DFT results

alpha-NSe | HSE06+D3(BJ) (remark: without LO-TO splitting) | highest zone-center phonon 852 cm-1
Mg2Cd2BeSe5 in Imm2 | hybrid DFT (HSE06) (remark: without LO-TO splitting) | highest zone-center phonon 480 cm-1
NiAs-type SnCu in P63/mmc | PET-MAD-S 1.6 (machine-learned potential) (remark: without LO-TO splitting) | highest zone-center phonon 224 cm-1
TmBi2Se4Br in P4/mmm | DFT (PBEsol) (remark: without LO-TO splitting) | highest zone-center phonon 175 cm-1